Calculated properties

1. α-cristobalite SiO2(101) with 4.9 single silanols per nm², reaction O-Mn(C5H5)* + H2O → O-Mn(OH)* + CpH (co-reactant's ligand exchange; following O-H* + MnCp2 → O-Mn(C5H5)* + CpH; the grafted Mn is bonded to one O and one OH of the surface), 1.63 nm² cell: transition-state theory on HSE06-D3(BJ)//r2SCAN+rVV10 (remark: r2SCAN+rVV10 missed its lab check on barriers; a lower path may exist; the products lie above the transition state; the reference surface isn't in its lowest form; the reference surface relaxed to a lower form) common logarithm of the rate constant in s⁻¹ for the adsorbed reactant to cross the barrier at 300 °C 7.3, common logarithm of the rate constant in s⁻¹ for the adsorbed reactant to cross the barrier at 400 °C 8.1
2. (100) face of germanium in the 2×1 reconstruction, with each dimer passivated by one OH and one H and OH confined to one side of the row, etch step (*Ge)2(*GeH)Ge(OH) + HCl(g) → (*Ge)2GeCl(OH) + *GeH2 (HCl breaking the Ge-Ge dimer bond), reacting Ge with initial Ge–O 1.80 Å and Ge–Ge 2.44, 2.45, 2.51 Å, 2.51 Å bond cleaved, 1.28 nm² supercell: transition-state theory on HSE06-D3(BJ)//r2SCAN+rVV10 (remark: r2SCAN+rVV10 missed its lab check on barriers; a higher saddle may lie on the way; a lower path may exist; a proton is already shared or passed in the adsorbed state) log10 of the rate constant in s⁻¹ for passage from the adsorbed state through the TS at 25 °C -14.5, log10 of the rate constant in s⁻¹ for passage from the adsorbed state through the TS at 250 °C -2.5, log10 of the rate constant in s⁻¹ for passage from the adsorbed state through the TS at 600 °C 4.0